{"formula": "hydroxylated monoclinic HfO2(-111) surface (2.3 terminal OH/nm², 2.3 bridging OH/nm²)", "case": "N atom (in C6H17HfN2O; bonded to 2 C and Hf) of the adsorbed product of the step O-Hf(NEtMe)3* + H2O → O-Hf(NEtMe)2(OH)* + HNEtMe (earlier: Hf(NEtMe)4 binds at O-H and loses NEtMe as HNEtMe), adsorption density 0.76 nm⁻²", "xc": "r2SCAN+rVV10", "remark": "the product may have lower forms", "shortest bond length N-C [Å]": 1.45, "longest bond length N-C [Å]": 1.46, "bond length N-Hf [Å]": 2.05, "height above the adsorbate-free surface's top heavy atom [Å]": 2.8}
{"formula": "polar orthorhombic (Pca21) HfO2 with Sc on 6.25% of the cation sites and compensating vacancies on 1.56% of the O sites", "case": "(111) film at -3% biaxial strain, one quasi-random Hf30Sc2O63 cell, single domain, axis 1 the long one and 3 along the polarization as counted from fluorite", "xc": "DFT-LDA", "remark": "not checked against measurements", "piezoelectric constant e33 [C/m²]": -2.02, "piezoelectric constant e31 [C/m²]": -0.63, "piezoelectric constant e32 [C/m²]": -1.51, "piezoelectric constant e15 [C/m²]": -0.01, "piezoelectric constant e24 [C/m²]": 0.78}
{"formula": "hydroxylated α-Al2O3(0001) surface (15.3 bridging OH nm⁻²)", "case": "reaction O-H* + SiMe3(OMe) → O-SiMe3* + MeOH (first ligand exchange), slab model with a 1.37 nm² lateral cell", "xc": "r2SCAN+rVV10", "zero-point correction to the activation barrier (from the adsorbed state) [eV]": -0.11, "zero-point correction to the transition-state energy (relative to the separated reactants) [eV]": -0.10, "zero-point correction to the adsorption energy before reaction [eV]": 0.00, "zero-point correction to the reaction energy (from the separated reactants to the separated products) [eV]": -0.04}
{"formula": "H3PO4-induced splitting of In(OH)F(H2O)-OIn(OH)2(H2O) (In2O3 model cluster) at its In–O bond under aqueous conditions", "case": "explicit solvation by 3 further H2O, 1 mol dm⁻³ etchant, mechanism in which the metal first coordinates the new ligand", "xc": "r2SCAN-D4/SMD//B3LYP-D4", "remark": "this method missed its lab check; the metal has fewer neighbors than in many solids, so may react far more easily than its film; the metal may hold too few waters; ωB97M-V's barriers on metals are below measured ones; forms with a further bridge, which can be much lower, were left out", "Gibbs energy barrier at 25 °C (largest rise from the reactants or any minimum reached first) [kJ/mol]": 42.6, "log10 of the Eyring rate per bond in s⁻¹ (25 °C, 1 mol/L of etchant)": 5.3}
{"formula": "Pt in place of one Al atom 4.1 Å below the Al/Co-terminated CoAl(110) surface", "xc": "r2SCAN+rVV10 on rescaled rev-vdW-DF2 geometries", "remark": "the same calculation in rev-vdW-DF2 missed its lab check on pure metals; the slab may have a lower magnetic state; run without spin, though it may be magnetic", "substitution energy (Pt taken from solid Pt, Al returned to solid Al) [eV]": 2.23}
{"formula": "wz-ZnO", "case": "(0001)-oriented film, ε = +2% (biaxial), monodomain", "xc": "r2SCAN+rVV10", "clamped-ion piezoelectric constant e33 [C/m²]": -0.62, "internal-strain part of the piezoelectric constant e33 [C/m²]": 2.25, "clamped-ion elastic constant C33 [GPa]": 282}
{"formula": "isolated neutral Rb–In diatomic system", "case": "lowest electronic state found, classical scattering, repulsive part of the potential, vs. center-of-mass energy", "xc": "scalar-relativistic LDA", "remark": "not checked against measurements", "momentum-transfer cross section (at 100 eV) [Å²]": 5.13, "momentum-transfer cross section (at 300 eV) [Å²]": 3.18, "momentum-transfer cross section (at 1000 eV) [Å²]": 1.78, "momentum-transfer cross section (at 3000 eV) [Å²]": 0.934}
{"formula": "hafnon (HfSiO4)", "case": "P-on-Si substitution (P_{Si}), charge +1, D2d symmetry, atom: the defect's P, with 4 O as neighbours", "xc": "r²SCAN", "on-site force constant (stiffest axis, with all other atoms held) [eV/Å²]": 74.4, "on-site force constant (middle axis, with all other atoms held) [eV/Å²]": 56.6, "on-site force constant (softest axis, with all other atoms held) [eV/Å²]": 56.6}
{"formula": "bare (110) face of molybdenum", "case": "reaction [CH3S]* + MoCl5 → Cl* + [CH3S]MoCl4 at a full inhibitor layer of methanethiol (bound by MeSH → CH3S* + ½ H2; 7.8 per nm²), 1.54 nm² of surface per supercell", "xc": "rev-vdW-DF2//r2SCAN+rVV10", "remark": "not checked against measurements; from a constrained structure, not a true saddle; the adsorbed precursor is ionized, so this holds only at about one per cell", "activation barrier (from the adsorbed state) [eV]": 1.92}
{"formula": "amorphous InGaZnO4 with 6.9 OH per nm²", "case": "C atom (in CH3; bonded to 3 H, and to Ga of the surface) of reacted AlMe3 (split into C2H6Al (on O) and CH3 (on Ga)), coverage 0.86 per nm²", "xc": "r2SCAN ΔSCF on r2SCAN+rVV10 geometries", "remark": "its lab check passed, but had no case like this; one small patch, and a learned potential made the glass; the surface is metastable, as it has a lower form; other products may be lower", "core-level C 1s binding energy (from the vacuum level of the adsorbate-free surface, calibrated to one measured line) [eV]": 288.50}
{"formula": "gaseous Fe(NO)", "case": "name: nitrosyliron", "xc": "CCSD(T)//ωB97X-D3(BJ)", "remark": "not checked against measurements", "anion vertical detachment energy [eV]": 1.46}
{"formula": "amorphous InGaZnO_x (In/Ga/Zn molar ratio 2/1/1)", "case": "In atom (bonded to 5 O; 3.55 Å from the defect) at interstitial H (charge -1; as a hydroxyl; nearest metals Ga at 2.5 Å, Ga at 2.6 Å, In at 2.8 Å, Ga at 3.1 Å and Ga at 3.1 Å)", "xc": "r²SCAN", "remark": "such values missed their lab check, which had only other elements; a learned potential made the glass; it may ionize in a larger cell; metals trap two of the electrons, and in HSE06 such forms are almost never as stable as charge +1; includes a lasting rearrangement of the glass; the sign means little, as η is near 1", "quadrupole coupling C_Q of ¹¹⁵In [MHz]": -309, "field-gradient asymmetry η": 0.90}
{"formula": "β-Si3N4", "sg": "P63/m", "case": "interstitial Pt, charge 0, atom: Pt with 9 N at 2.37 to 2.92 Å and 5 Si at 2.67 to 3.06 Å, part of the defect", "xc": "HSE06 ΔSCF on r2SCAN geometries", "remark": "such values missed their lab check, which had only other elements", "core-level Pt 4f binding-energy shift (relative to Pt on Si's site at charge 0) [eV]": -4.90}
{"formula": "Si2H6/NiAl(110) adsorption system with a bare substrate", "case": "1.08 intact molecules per nm²", "xc": "r2SCAN+rVV10", "remark": "partly dissociated, with a bond stretched by over 18%; some Bader basins are ill defined", "net Bader charge on the adsorbate [e]": -0.11}
{"formula": "gaseous Sb(iPr)Cl2", "case": "name: dichloro(isopropyl)antimony", "xc": "ωB97M-V//ωB97X-D3(BJ)", "change in the cation's energy on relaxing from the neutral's geometry [eV]": -0.45}
{"formula": "α-cristobalite SiO2(101) with single silanols (one OH per surface Si) at 4.9 per nm²", "case": "reaction O-AlMe(OiPr)* → O-AlMe(OH)* + MeCH=CH2 (alkene elimination; following O-H* + AlMe2(OiPr) → O-AlMe(OiPr)* + CH4; the grafted Al is bonded to one O and one OH of the surface), slab model with a 1.63 nm² lateral cell", "xc": "ωB97M-V//r2SCAN+rVV10", "remark": "not checked against measurements", "activation barrier [eV]": 2.28, "reverse barrier (from the adsorbed products) [eV]": 1.37}